At the PBEsol on r²SCAN geometries level, an extra Sr atom in hydrogenated amorphous silicon nitride (SiN:H) with 20% H (Fermi level at mid-gap) (remark: not checked against measurements; the glass is a bond-switching model; no lower charge was tried; the guest binds to a flaw of the glass in some cells) shows a charge state with the lowest formation energy of 0.00 e.
At the PBEsol on r²SCAN geometries level, an interstitial Zn atom in organosilicate glass (SiCOH) with 25% CH2 bridges (electron chemical potential at midgap) (remark: not checked against measurements; the glass is a bond-switching model; no lower charge was tried) shows a charge state with the lowest formation energy of 0.00 e.
At the DD-PBE0 on r²SCAN geometries level, a single In interstitial in low-density amorphous SiO2 (electron chemical potential at midgap) (remark: not checked against measurements; the glass is a bond-switching model) shows a charge state with the lowest formation energy of 1 e.
At the HSE06 on r²SCAN geometries level, the V_C defect at the basal 30° Shockley partial dislocation with C core in silicon carbide [P63mc] (4H polytype, Burgers vector 1/3⟨1-100⟩, line along ⟨11-20⟩, glide plane (0001), core structure: glide set, with its core atoms paired along the line, one defect per 12.3 Å of line) (remark: not checked against measurements) shows a most stable charge state at the dislocation core with the Fermi level at mid-gap of 0.00 e, an equilibrium charge state q in the bulk for EF = E_VBM + Eg/2 of 2 e, a core-site defect level (+1/0) above bulk Ev of 1.26 eV, a (+2/+1) transition level above the bulk valence band maximum for the defect in bulk material of 1.67 eV, a (+1/0) transition level above the bulk valence band maximum for the defect in bulk material of 1.73 eV and a (0/-1) transition level above the bulk valence band maximum for the defect in bulk material of 2.73 eV.
According to r2SCAN, an extra Cu atom in hydrogenated amorphous silicon carbonitride (SiCN:H) with 39% H (Fermi level at mid-gap) (remark: not checked against measurements; the glass is a bond-switching model; no lower charge was tried) has a charge state with the lowest formation energy of -1 e.
At the HSE06 on r²SCAN geometries level, an Al atom inserted into amorphous TiSi2O6 (electron chemical potential at midgap) (remark: not checked against measurements; a learned potential made the glass; the cell was lower at charge +2, which isn't counted) shows a charge state with the lowest formation energy of 3 e.
At the r²SCAN+rVV10 on r²SCAN geometries level, borosilicate glass with four B for every 15 Si, containing one interstitial Zn atom (electron chemical potential at midgap) (remark: not checked against measurements; the glass is a bond-switching model; no lower charge was tried) shows a charge state with the lowest formation energy of 0.00 e.
At the PBEsol on r²SCAN geometries level, an extra Cu atom in amorphous SiOₓ with x = 1.75 (electron chemical potential at midgap) (remark: not checked against measurements; the glass is a bond-switching model) shows a charge state with the lowest formation energy of 1 e.
At the HSE06 on r²SCAN geometries level, an Co atom inserted into amorphous CaMgSi2O6 (electron chemical potential at midgap) (remark: not checked against measurements; a learned potential made the glass) shows a charge state with the lowest formation energy of 2 e.
At the PBEsol on r²SCAN geometries level, an extra Al atom in amorphous SiO2 of ordinary density, built by bond switching (Fermi level at mid-gap) (remark: not checked against measurements; the glass is a bond-switching model) shows a charge state with the lowest formation energy of 1 e.
At the HSE06 on r²SCAN geometries level, amorphous silicon oxycarbide with 9% C and without H, containing one interstitial Al atom (electron chemical potential at midgap) (remark: not checked against measurements; the glass is a bond-switching model) shows a charge state with the lowest formation energy of 1 e.
According to DD-PBE0 on r²SCAN geometries, an Al atom inserted into amorphous LaAlO3 (electron chemical potential at midgap) (remark: not checked against measurements; a learned potential made the glass) has a charge state with the lowest formation energy of 3 e.
According to HSE06 on r²SCAN geometries, C on As's site at the As core of the 90° Shockley partial in GaAs [F-43m] (Burgers vector 1/6⟨112⟩, line along ⟨110⟩, glide plane (111), core structure: glide set, with the double-period reconstruction, one defect per 16.0 Å of line) (remark: not checked against measurements) has a most stable charge state at the dislocation core with the Fermi level at mid-gap of -1 e and an equilibrium charge state q in the bulk for EF = E_VBM + Eg/2 of -1 e.
At the PBEsol on r²SCAN geometries level, an extra La atom in hydrogenated amorphous silicon carbide (SiC:H) with 42% H (Fermi level at mid-gap) (remark: not checked against measurements; the glass is a bond-switching model) shows a charge state with the lowest formation energy of 1 e.
According to PBEsol on r²SCAN geometries, an La atom inserted into amorphous Ga2O3 (electron chemical potential at midgap) (remark: not checked against measurements; a learned potential made the glass) has a charge state with the lowest formation energy of 3 e.
According to HSE06 on r²SCAN geometries, an Sn atom inserted into amorphous Si3N4 (electron chemical potential at midgap) (remark: not checked against measurements; a learned potential made the glass; no lower charge was tried; the guest binds to a flaw of the glass in some cells) has a charge state with the lowest formation energy of 0.00 e.
According to DD-PBE0 on r²SCAN geometries, an Al atom inserted into amorphous CaMgSi2O6 (electron chemical potential at midgap) (remark: not checked against measurements; a learned potential made the glass) has a charge state with the lowest formation energy of 3 e.
At the PBEsol on r²SCAN geometries level, an isolated Li atom dissolved in a-SiO2 (OH:Si = 1:6) (electron chemical potential at midgap) (remark: not checked against measurements; the glass is a bond-switching model) shows a charge state with the lowest formation energy of 1 e.
At the DD-PBE0 on r²SCAN geometries level, an extra La atom in amorphous LaAlO3 (Fermi level at mid-gap) (remark: not checked against measurements; a learned potential made the glass) shows a charge state with the lowest formation energy of 3 e.
At the r2SCAN level, an Na atom inserted into amorphous ZrSiO4 (electron chemical potential at midgap) (remark: not checked against measurements; a learned potential made the glass) shows a charge state with the lowest formation energy of 1 e.
According to HSE06 on r²SCAN geometries, an Al atom inserted into amorphous SrTiO3 (electron chemical potential at midgap) (remark: not checked against measurements; a learned potential made the glass) has a charge state with the lowest formation energy of 3 e.
At the HSE06 on r²SCAN geometries level, an Ru atom inserted into amorphous MgSiO3 (electron chemical potential at midgap) (remark: not checked against measurements; a learned potential made the glass) shows a charge state with the lowest formation energy of 1 e.
At the DD-PBE0 on r²SCAN geometries level, Rh_i in a-SiCN:H ([H] = 39 at.%) (electron chemical potential at midgap) (remark: not checked against measurements; the glass is a bond-switching model; no lower charge was tried) shows a charge state with the lowest formation energy of 0.00 e.
According to DD-PBE0 on r²SCAN geometries, an Na atom inserted into amorphous AlN (electron chemical potential at midgap) (remark: not checked against measurements; a learned potential made the glass) has a charge state with the lowest formation energy of 1 e.
At the HSE06 on r²SCAN geometries level, an extra Ir atom in organosilicate glass (SiCOH) with two methyl groups to three Si (Fermi level at mid-gap) (remark: not checked against measurements; the glass is a bond-switching model) shows a charge state with the lowest formation energy of 0.00 e.
According to r²SCAN+rVV10 on r²SCAN geometries, an Al atom inserted into amorphous GeO2 (electron chemical potential at midgap) (remark: not checked against measurements; a learned potential made the glass) has a charge state with the lowest formation energy of 1 e.
At the HSE06 on r²SCAN geometries level, C replacing Si at a full screw dislocation in silicon [Fd-3m] (Burgers vector 1/2⟨110⟩, line along ⟨110⟩, core structure: glide set, reconstructed with a double period, one defect per 15.4 Å of line) (remark: not checked against measurements) shows a most stable charge state at the dislocation core with the Fermi level at mid-gap of 0.00 e and an equilibrium charge state q in the bulk for EF = E_VBM + Eg/2 of 0.00 e.
At the PBEsol on r²SCAN geometries level, an extra K atom in amorphous SiOₓ with x = 1.5 (electron chemical potential at midgap) (remark: not checked against measurements; the glass is a bond-switching model) shows a charge state with the lowest formation energy of 1 e.
According to r²SCAN+rVV10 on r²SCAN geometries, an Mg atom inserted into amorphous Si3N4 (electron chemical potential at midgap) (remark: not checked against measurements; a learned potential made the glass; no lower charge was tried; the guest binds to a flaw of the glass in some cells) has a charge state with the lowest formation energy of 0.00 e.
According to PBEsol on r²SCAN geometries, a single Bi impurity atom in fluorosilicate glass (FSG) (SiOF) with 7% F (electron chemical potential at midgap) (remark: not checked against measurements; the glass is a bond-switching model) has a charge state with the lowest formation energy of 1 e.
At the r2SCAN level, an extra Ga atom in organosilicate glass (SiCOH) with CH2 as a quarter of its bridges (Fermi level at mid-gap) (remark: not checked against measurements; the glass is a bond-switching model) shows a charge state with the lowest formation energy of 1 e.
At the r²SCAN+rVV10 on r²SCAN geometries level, interstitial Pb in organosilicate glass (SiCOH) with a CH3/Si ratio of 2/3 (electron chemical potential at midgap) (remark: not checked against measurements; the glass is a bond-switching model; a higher charge may be more stable) shows a charge state with the lowest formation energy of 1 e.